Relaxed structures from a DFT study of SiHCl2 adsorbed on Si-terminated tetragonal MoSi2(112) precovered with 3.6 (Cp) per nm²

They can include metastable forms and reference structures, such as a clean host or a free molecule. Learned potentials proposed many of the starting structures, and made any amorphous part.

A slab (C30Cl2H31Mo32Si81), relaxed in rev-vdW-DF2 with the first 64 atoms held:
176
Lattice="12.8556 0 0 -0.0108 12.8556 0 0 0 27.5" pbc="T T F"
Si 0.033 0.033 6
Si 6.461 0.033 6
Si 3.244 3.247 6
Si 9.672 3.247 6
Si 0.028 6.461 6
Si 6.456 6.461 6
Si 3.239 9.675 6
Si 9.667 9.675 6
Si 4.03 0.817 6.673
Si 10.458 0.817 6.673
Si 0.814 4.031 6.673
Si 7.242 4.031 6.673
Si 4.025 7.245 6.673
Si 10.453 7.245 6.673
Si 0.808 10.459 6.673
Si 7.236 10.459 6.673
Mo 1.63 1.631 7.321
Mo 8.058 1.631 7.321
Mo 4.841 4.845 7.321
Mo 11.269 4.845 7.321
Mo 1.624 8.059 7.321
Mo 8.052 8.059 7.321
Mo 4.836 11.273 7.321
Mo 11.263 11.273 7.321
Si 5.657 2.445 7.968
Si 12.085 2.445 7.968
Si 2.44 5.659 7.968
Si 8.868 5.659 7.968
Si 5.652 8.873 7.968
Si 12.079 8.873 7.968
Si 2.435 12.087 7.968
Si 8.863 12.087 7.968
Si 0.015 0.015 8.641
Si 6.443 0.015 8.641
Si 3.226 3.229 8.641
Si 9.654 3.229 8.641
Si 0.01 6.443 8.641
Si 6.438 6.443 8.641
Si 3.221 9.657 8.641
Si 9.649 9.657 8.641
Mo 4.042 0.829 9.289
Mo 10.47 0.829 9.289
Mo 0.826 4.043 9.289
Mo 7.253 4.043 9.289
Mo 4.037 7.257 9.289
Mo 10.465 7.257 9.289
Mo 0.82 10.471 9.289
Mo 7.248 10.471 9.289
Si 1.642 1.643 9.937
Si 8.069 1.643 9.937
Si 4.853 4.857 9.937
Si 11.281 4.857 9.937
Si 1.636 8.071 9.937
Si 8.064 8.071 9.937
Si 4.847 11.285 9.937
Si 11.275 11.285 9.937
Si 5.639 2.427 10.609
Si 12.066 2.427 10.609
Si 2.422 5.641 10.609
Si 8.85 5.641 10.609
Si 5.633 8.855 10.609
Si 12.061 8.855 10.609
Si 2.417 12.069 10.609
Si 8.845 12.069 10.609
Mo 0.015 0.014 11.243
Mo 3.229 3.223 11.243
Mo 3.224 9.655 11.242
Mo 9.651 9.657 11.246
Mo 6.436 0.014 11.256
Mo 9.656 3.227 11.257
Mo 0.005 6.446 11.264
Mo 6.439 6.439 11.267
Si 0.803 10.449 11.838
Si 4.02 0.816 11.868
Si 10.445 0.824 11.873
Si 0.812 4.016 11.866
Si 7.241 4.026 11.875
Si 4.026 7.24 11.864
Si 10.443 7.251 11.884
Si 7.232 10.448 11.869
Si 11.274 4.838 12.735
Si 1.639 8.049 12.745
Si 11.265 11.288 12.726
Si 1.647 1.641 12.774
Si 8.064 1.64 12.769
Si 4.844 4.848 12.757
Si 8.062 8.06 12.803
Si 4.842 11.27 12.75
Mo 5.623 2.416 13.142
Mo 12.061 2.417 13.138
Mo 2.416 5.625 13.112
Mo 8.858 5.629 13.146
Mo 5.624 8.846 13.133
Mo 2.399 12.037 13.135
Mo 8.826 12.064 13.129
Mo 12.042 8.846 13.16
Si 0.064 0.047 13.831
Si 6.473 0.04 13.842
Si 3.269 3.253 13.825
Si 3.275 9.642 13.843
Si 9.666 9.7 13.82
Si 9.728 3.231 13.869
Si 0.054 6.435 13.86
Si 6.473 6.453 13.869
Si 0.811 10.385 14.288
Si 7.339 3.9 14.437
Si 10.563 0.579 14.486
Si 4.046 0.685 14.477
Si 0.851 3.961 14.468
Si 10.527 7.073 14.517
Si 4.007 7.178 14.45
Si 7.154 10.467 14.481
H 2.544 1.141 16.223
H 9.591 8.398 16.163
H 1.498 7.627 16.302
H 10.616 10.919 16.31
C 10.648 0.344 16.439
C 3.542 0.674 16.363
H 0.696 2.641 16.416
C 0.925 3.724 16.385
C 3.716 7.068 16.362
C 10.352 7.608 16.369
H 5.757 10.38 16.431
C 6.854 10.523 16.405
H 3.596 5.978 16.481
H 2.841 11.352 16.5
H 12.16 8.979 16.583
C 11.151 11.816 16.613
Si 7.395 3.347 16.718
C 2.488 7.834 16.707
H 9.608 0.519 16.752
H 3.168 3.616 16.759
H 7.514 8.38 16.822
H 6.926 1.947 16.896
H 11.709 4.558 16.923
H 6.918 12.746 16.886
C 3.396 12.167 16.96
C 11.682 1.194 17.057
C 2.21 4.024 17.065
C 12.776 4.522 17.144
C 11.498 8.258 17.06
C 7.619 9.434 17.066
C 7.307 11.752 17.097
H 11.593 2.269 17.162
H 8.885 6.096 17.231
H 5.792 7.298 17.248
C 4.768 7.656 17.217
C 12.384 11.879 17.203
H 4.651 2.455 17.256
C 4.364 1.415 17.352
C 9.767 6.709 17.396
C 12.72 0.408 17.475
H 0.163 11.028 17.453
C 2.814 8.774 17.643
Cl 9.216 3.383 17.725
Cl 6.106 4.564 17.826
H 0.78 0.75 17.96
C 4.227 8.66 17.961
C 8.434 9.978 18.016
C 8.232 11.415 18.041
C 1.976 4.858 18.113
H 2.127 9.488 18.099
C 0.562 5.171 18.156
C 4.053 12.148 18.151
C 11.53 7.825 18.348
C 4.664 0.593 18.391
C 10.457 6.863 18.558
H 9.13 9.429 18.648
H 4.77 9.268 18.682
H 8.749 12.103 18.709
H 2.725 5.253 18.799
H 4.127 11.303 18.831
H 0.098 5.825 18.887
H 12.244 8.142 19.108
H 5.262 0.855 19.264
H 10.244 6.354 19.498

A slab (C30Cl2H31Mo32Si81), relaxed in rev-vdW-DF2 with the first 64 atoms held:
176
Lattice="12.8556 0 0 -0.0108 12.8556 0 0 0 27.5" pbc="T T F"
Si 0.033 0.033 6
Si 6.461 0.033 6
Si 3.244 3.247 6
Si 9.672 3.247 6
Si 0.028 6.461 6
Si 6.456 6.461 6
Si 3.239 9.675 6
Si 9.667 9.675 6
Si 4.03 0.817 6.673
Si 10.458 0.817 6.673
Si 0.814 4.031 6.673
Si 7.242 4.031 6.673
Si 4.025 7.245 6.673
Si 10.453 7.245 6.673
Si 0.808 10.459 6.673
Si 7.236 10.459 6.673
Mo 1.63 1.631 7.321
Mo 8.058 1.631 7.321
Mo 4.841 4.845 7.321
Mo 11.269 4.845 7.321
Mo 1.624 8.059 7.321
Mo 8.052 8.059 7.321
Mo 4.836 11.273 7.321
Mo 11.263 11.273 7.321
Si 5.657 2.445 7.968
Si 12.085 2.445 7.968
Si 2.44 5.659 7.968
Si 8.868 5.659 7.968
Si 5.652 8.873 7.968
Si 12.079 8.873 7.968
Si 2.435 12.087 7.968
Si 8.863 12.087 7.968
Si 0.015 0.015 8.641
Si 6.443 0.015 8.641
Si 3.226 3.229 8.641
Si 9.654 3.229 8.641
Si 0.01 6.443 8.641
Si 6.438 6.443 8.641
Si 3.221 9.657 8.641
Si 9.649 9.657 8.641
Mo 4.042 0.829 9.289
Mo 10.47 0.829 9.289
Mo 0.826 4.043 9.289
Mo 7.253 4.043 9.289
Mo 4.037 7.257 9.289
Mo 10.465 7.257 9.289
Mo 0.82 10.471 9.289
Mo 7.248 10.471 9.289
Si 1.642 1.643 9.937
Si 8.069 1.643 9.937
Si 4.853 4.857 9.937
Si 11.281 4.857 9.937
Si 1.636 8.071 9.937
Si 8.064 8.071 9.937
Si 4.847 11.285 9.937
Si 11.275 11.285 9.937
Si 5.639 2.427 10.609
Si 12.066 2.427 10.609
Si 2.422 5.641 10.609
Si 8.85 5.641 10.609
Si 5.633 8.855 10.609
Si 12.061 8.855 10.609
Si 2.417 12.069 10.609
Si 8.845 12.069 10.609
Mo 0.005 6.445 11.232
Mo 9.65 9.663 11.248
Mo 0.011 0.013 11.256
Mo 6.443 0.014 11.262
Mo 3.221 3.223 11.254
Mo 9.653 3.231 11.254
Mo 6.447 6.439 11.257
Mo 3.22 9.65 11.252
Si 10.449 7.237 11.837
Si 4.03 0.804 11.874
Si 10.458 0.813 11.869
Si 0.812 4.028 11.885
Si 7.228 4.03 11.872
Si 4.018 7.24 11.87
Si 0.794 10.458 11.871
Si 7.228 10.462 11.871
Si 11.274 4.841 12.715
Si 8.044 8.081 12.737
Si 1.635 1.623 12.752
Si 8.058 1.626 12.758
Si 4.856 4.84 12.776
Si 1.647 8.06 12.752
Si 4.836 11.285 12.773
Si 11.281 11.276 12.778
Mo 5.628 2.41 13.136
Mo 2.416 5.635 13.111
Mo 5.627 8.843 13.131
Mo 12.042 8.825 13.143
Mo 2.399 12.046 13.117
Mo 8.842 12.066 13.138
Mo 12.056 2.423 13.153
Mo 8.837 5.628 13.161
Si 9.701 3.234 13.836
Si 3.225 3.291 13.848
Si 0.063 6.47 13.797
Si 3.301 9.664 13.848
Si 9.65 9.719 13.843
Si 0.067 0.038 13.864
Si 6.453 0.046 13.874
Si 6.482 6.448 13.851
Si 10.362 7.255 14.288
Si 10.469 0.742 14.466
Si 3.823 0.916 14.467
Si 7.344 3.815 14.476
Si 0.641 4.115 14.52
Si 4.106 7.075 14.478
Si 0.955 10.193 14.46
Si 7.199 10.443 14.466
H 2.427 0.224 16.281
H 0.959 6.666 16.346
H 7.653 7.97 16.271
C 3.427 0.689 16.375
C 10.473 0.857 16.413
C 7.114 3.877 16.384
H 6.072 4.255 16.395
C 3.844 7.064 16.401
H 2.773 7.34 16.441
C 7.219 10.206 16.402
C 0.753 10.274 16.389
H 0.448 11.336 16.433
H 9.402 0.764 16.649
H 3.687 4.789 16.579
Si 0.413 5.297 16.586
H 11.556 9.293 16.579
H 6.141 10.15 16.618
H 4.708 11.684 16.642
H 6.672 1.658 16.653
H 10.731 3.09 16.733
C 7.941 8.936 16.684
H 11.12 11.568 16.744
C 11.133 2.091 16.881
C 11.339 12.622 16.887
C 7.218 2.529 17.008
C 4.127 5.711 16.955
Cl 11.247 5.671 17.017
H 8.171 5.792 17.023
C 12.571 9.378 16.964
C 4.428 12.665 17.021
H 2.731 2.742 17.075
H 4.653 9.049 17.131
H 2.893 10.553 17.115
C 3.406 1.902 17.228
C 8.013 4.729 17.199
C 4.673 7.968 17.228
C 1.951 10.023 17.228
C 7.936 11.221 17.209
H 7.648 12.27 17.256
C 12.422 0.319 17.539
C 12.288 1.756 17.531
C 8.969 9.198 17.542
H 9.681 8.468 17.929
C 8.958 10.612 17.876
H 0.14 2.443 17.989
C 5.019 5.835 17.977
C 0.255 8.693 18.009
H 0.373 12.635 18.019
C 4.947 0.451 18.109
C 8.062 2.607 18.072
C 5.363 7.235 18.144
C 4.304 1.748 18.239
C 8.555 3.97 18.19
C 1.641 9.094 18.175
Cl 1.226 4.74 18.436
H 5.428 5.02 18.575
H 12.599 7.952 18.624
H 9.662 11.095 18.552
H 8.343 1.788 18.736
H 5.721 0.069 18.775
H 9.261 4.31 18.948
H 6.062 7.624 18.884
H 2.319 8.703 18.933
H 4.516 2.472 19.026

A slab (C30Cl2H31Mo32Si81), relaxed in rev-vdW-DF2 with the first 64 atoms held:
176
Lattice="12.8556 0 0 -0.0108 12.8556 0 0 0 27.5" pbc="T T F"
Si 0.033 0.033 6
Si 6.461 0.033 6
Si 3.244 3.247 6
Si 9.672 3.247 6
Si 0.028 6.461 6
Si 6.456 6.461 6
Si 3.239 9.675 6
Si 9.667 9.675 6
Si 4.03 0.817 6.673
Si 10.458 0.817 6.673
Si 0.814 4.031 6.673
Si 7.242 4.031 6.673
Si 4.025 7.245 6.673
Si 10.453 7.245 6.673
Si 0.808 10.459 6.673
Si 7.236 10.459 6.673
Mo 1.63 1.631 7.321
Mo 8.058 1.631 7.321
Mo 4.841 4.845 7.321
Mo 11.269 4.845 7.321
Mo 1.624 8.059 7.321
Mo 8.052 8.059 7.321
Mo 4.836 11.273 7.321
Mo 11.263 11.273 7.321
Si 5.657 2.445 7.968
Si 12.085 2.445 7.968
Si 2.44 5.659 7.968
Si 8.868 5.659 7.968
Si 5.652 8.873 7.968
Si 12.079 8.873 7.968
Si 2.435 12.087 7.968
Si 8.863 12.087 7.968
Si 0.015 0.015 8.641
Si 6.443 0.015 8.641
Si 3.226 3.229 8.641
Si 9.654 3.229 8.641
Si 0.01 6.443 8.641
Si 6.438 6.443 8.641
Si 3.221 9.657 8.641
Si 9.649 9.657 8.641
Mo 4.042 0.829 9.289
Mo 10.47 0.829 9.289
Mo 0.826 4.043 9.289
Mo 7.253 4.043 9.289
Mo 4.037 7.257 9.289
Mo 10.465 7.257 9.289
Mo 0.82 10.471 9.289
Mo 7.248 10.471 9.289
Si 1.642 1.643 9.937
Si 8.069 1.643 9.937
Si 4.853 4.857 9.937
Si 11.281 4.857 9.937
Si 1.636 8.071 9.937
Si 8.064 8.071 9.937
Si 4.847 11.285 9.937
Si 11.275 11.285 9.937
Si 5.639 2.427 10.609
Si 12.066 2.427 10.609
Si 2.422 5.641 10.609
Si 8.85 5.641 10.609
Si 5.633 8.855 10.609
Si 12.061 8.855 10.609
Si 2.417 12.069 10.609
Si 8.845 12.069 10.609
Mo 0.017 0.014 11.241
Mo 3.225 9.656 11.239
Mo 9.651 9.656 11.246
Mo 6.436 0.014 11.256
Mo 3.224 3.225 11.257
Mo 9.655 3.226 11.255
Mo 0.005 6.45 11.25
Mo 6.436 6.438 11.268
Si 0.805 10.448 11.837
Si 4.018 0.82 11.864
Si 10.444 0.825 11.877
Si 0.813 4.014 11.87
Si 7.241 4.024 11.875
Si 4.022 7.241 11.867
Si 10.441 7.249 11.878
Si 7.232 10.45 11.87
Si 11.277 4.84 12.741
Si 1.648 8.058 12.744
Si 4.844 11.27 12.749
Si 11.264 11.288 12.721
Si 1.651 1.64 12.782
Si 8.062 1.641 12.776
Si 4.834 4.842 12.761
Si 8.058 8.057 12.796
Mo 5.62 2.417 13.14
Mo 12.061 2.413 13.136
Mo 2.403 5.633 13.12
Mo 8.856 5.628 13.146
Mo 5.625 8.845 13.135
Mo 2.401 12.033 13.13
Mo 8.831 12.061 13.129
Mo 12.041 8.847 13.159
Si 0.071 0.048 13.824
Si 6.48 0.035 13.844
Si 0.037 6.471 13.823
Si 3.279 9.646 13.844
Si 9.664 9.692 13.817
Si 9.725 3.229 13.868
Si 3.244 3.27 13.869
Si 6.469 6.446 13.87
Si 0.806 10.396 14.291
Si 4.06 0.695 14.443
Si 7.332 3.896 14.438
Si 10.593 0.54 14.503
Si 0.702 4.077 14.48
Si 10.49 7.1 14.513
Si 4.017 7.174 14.459
Si 7.183 10.442 14.483
H 2.49 0.899 16.141
H 1.554 7.947 16.188
H 9.49 8.314 16.202
C 3.556 0.658 16.315
H 10.505 10.846 16.27
H 12.161 3.812 16.404
C 0.358 4.143 16.404
C 3.675 7.116 16.373
C 10.309 7.578 16.382
H 5.8 10.441 16.427
C 6.904 10.508 16.407
C 10.701 0.258 16.452
H 3.426 6.049 16.508
H 3.302 11.259 16.545
C 2.538 8.038 16.644
H 12.022 9.053 16.602
C 11.102 11.692 16.599
Si 7.439 3.29 16.706
H 9.68 0.493 16.789
H 12.815 6.347 16.774
H 7.396 8.323 16.833
H 6.952 1.896 16.868
H 1.415 2.205 16.942
H 7.121 12.721 16.889
C 0.534 5.465 17.037
C 3.698 12.183 16.962
C 11.789 1.014 17.104
H 4.291 2.671 17.069
C 1.31 3.265 17.13
C 11.421 8.279 17.073
C 7.572 9.366 17.084
C 7.426 11.7 17.114
C 4.233 1.599 17.235
H 11.786 2.087 17.243
H 8.976 5.934 17.213
C 12.323 11.65 17.213
C 4.752 7.598 17.266
C 9.82 6.596 17.381
H 5.723 7.121 17.352
C 12.755 0.143 17.523
H 0.03 10.753 17.469
Cl 9.329 3.268 17.592
C 2.931 8.951 17.58
Cl 6.239 4.486 17.926
H 0.824 0.399 18.04
C 1.48 5.371 18.012
C 4.304 8.679 17.964
H 2.316 9.753 17.99
C 1.975 4.009 18.058
C 8.39 9.849 18.063
C 8.293 11.297 18.085
C 4.389 12.346 18.123
C 4.73 0.896 18.29
C 11.534 7.783 18.335
C 10.544 6.734 18.526
H 1.828 6.186 18.648
H 2.748 3.644 18.734
H 4.882 9.244 18.694
H 9.025 9.251 18.716
H 4.676 11.559 18.819
H 8.841 11.945 18.768
H 5.298 1.308 19.124
H 12.263 8.095 19.083
H 10.409 6.159 19.441

A slab (C30H30Mo32Si80), relaxed in rev-vdW-DF2 with the first 64 atoms held:
172
Lattice="12.8556 0 0 -0.0108 12.8556 0 0 0 27.5" pbc="T T F"
Si 0.033 0.033 6
Si 6.461 0.033 6
Si 3.244 3.247 6
Si 9.672 3.247 6
Si 0.028 6.461 6
Si 6.456 6.461 6
Si 3.239 9.675 6
Si 9.667 9.675 6
Si 4.03 0.817 6.673
Si 10.458 0.817 6.673
Si 0.814 4.031 6.673
Si 7.242 4.031 6.673
Si 4.025 7.245 6.673
Si 10.453 7.245 6.673
Si 0.808 10.459 6.673
Si 7.236 10.459 6.673
Mo 1.63 1.631 7.321
Mo 8.058 1.631 7.321
Mo 4.841 4.845 7.321
Mo 11.269 4.845 7.321
Mo 1.624 8.059 7.321
Mo 8.052 8.059 7.321
Mo 4.836 11.273 7.321
Mo 11.263 11.273 7.321
Si 5.657 2.445 7.968
Si 12.085 2.445 7.968
Si 2.44 5.659 7.968
Si 8.868 5.659 7.968
Si 5.652 8.873 7.968
Si 12.079 8.873 7.968
Si 2.435 12.087 7.968
Si 8.863 12.087 7.968
Si 0.015 0.015 8.641
Si 6.443 0.015 8.641
Si 3.226 3.229 8.641
Si 9.654 3.229 8.641
Si 0.01 6.443 8.641
Si 6.438 6.443 8.641
Si 3.221 9.657 8.641
Si 9.649 9.657 8.641
Mo 4.042 0.829 9.289
Mo 10.47 0.829 9.289
Mo 0.826 4.043 9.289
Mo 7.253 4.043 9.289
Mo 4.037 7.257 9.289
Mo 10.465 7.257 9.289
Mo 0.82 10.471 9.289
Mo 7.248 10.471 9.289
Si 1.642 1.643 9.937
Si 8.069 1.643 9.937
Si 4.853 4.857 9.937
Si 11.281 4.857 9.937
Si 1.636 8.071 9.937
Si 8.064 8.071 9.937
Si 4.847 11.285 9.937
Si 11.275 11.285 9.937
Si 5.639 2.427 10.609
Si 12.066 2.427 10.609
Si 2.422 5.641 10.609
Si 8.85 5.641 10.609
Si 5.633 8.855 10.609
Si 12.061 8.855 10.609
Si 2.417 12.069 10.609
Si 8.845 12.069 10.609
Mo 3.23 3.228 11.244
Mo 0.008 6.443 11.25
Mo 0.012 0.018 11.258
Mo 6.443 0.017 11.267
Mo 9.657 3.235 11.254
Mo 6.445 6.441 11.257
Mo 3.218 9.65 11.257
Mo 9.647 9.663 11.259
Si 0.81 4.024 11.834
Si 10.455 7.235 11.84
Si 4.025 0.814 11.868
Si 10.463 0.805 11.875
Si 7.23 4.032 11.87
Si 4.008 7.252 11.865
Si 0.798 10.454 11.861
Si 7.235 10.465 11.877
Si 1.643 1.615 12.746
Si 8.054 1.622 12.726
Si 11.27 4.847 12.72
Si 8.034 8.077 12.71
Si 4.854 4.846 12.755
Si 1.638 8.057 12.79
Si 4.831 11.277 12.757
Si 11.28 11.277 12.788
Mo 5.636 2.42 13.146
Mo 12.054 2.418 13.149
Mo 2.413 5.614 13.126
Mo 5.624 8.847 13.138
Mo 12.045 8.838 13.136
Mo 2.403 12.05 13.121
Mo 8.831 5.628 13.158
Mo 8.84 12.079 13.16
Si 3.276 3.231 13.829
Si 9.667 3.23 13.818
Si 6.498 6.462 13.843
Si 0.045 0.03 13.874
Si 6.451 0.054 13.87
Si 0.025 6.474 13.855
Si 3.274 9.663 13.857
Si 9.629 9.721 13.856
Si 0.788 4.013 14.278
Si 10.331 7.285 14.282
Si 4.161 6.986 14.443
Si 3.953 0.781 14.467
Si 10.43 0.825 14.516
Si 7.3 3.883 14.495
Si 0.854 10.335 14.454
Si 7.133 10.493 14.474
H 2.44 1.095 16.25
C 3.784 6.938 16.349
H 2.777 7.391 16.282
H 11.149 10.111 16.328
C 3.503 0.804 16.369
C 7.198 4.166 16.41
C 0.573 10.257 16.423
C 7.069 10.501 16.423
C 10.635 1.157 16.469
H 10.833 3.427 16.461
H 6.135 4.477 16.485
H 3.245 11.402 16.546
H 3.123 4.766 16.571
H 8.177 6.212 16.627
C 12.089 9.659 16.636
H 5.978 10.55 16.584
C 11.286 2.465 16.694
H 7.431 8.262 16.658
H 0.72 11.302 16.73
H 9.599 1.056 16.824
C 3.747 5.577 16.946
C 7.744 9.271 16.917
H 7.553 12.659 16.942
C 11.612 0.176 16.986
H 6.971 1.994 17.049
C 8.12 5.183 16.974
C 1.503 9.27 17.01
H 11.412 11.967 17.046
C 3.675 12.309 16.965
H 4.352 2.778 17.118
H 4.982 8.733 17.066
H 2.574 9.422 17.114
C 7.812 11.608 17.065
C 12.531 2.26 17.222
C 7.493 2.937 17.195
C 4.722 7.688 17.213
C 12.241 8.423 17.198
C 4.269 1.703 17.262
C 12.735 0.84 17.404
H 11.44 7.717 17.422
C 0.79 8.183 17.439
H 0.401 3.034 17.474
C 8.78 9.637 17.725
H 0.774 0.388 17.834
C 8.816 11.086 17.824
H 1.202 7.291 17.911
C 8.856 4.612 17.967
C 4.582 5.55 18.024
C 8.463 3.219 18.107
C 4.478 12.418 18.061
C 4.849 0.957 18.245
C 5.202 6.854 18.179
H 9.473 8.963 18.226
H 9.534 11.65 18.418
H 9.622 5.106 18.566
H 4.771 4.693 18.671
H 4.815 11.599 18.697
H 8.899 2.52 18.821
H 5.935 7.111 18.943
H 5.497 1.333 19.037
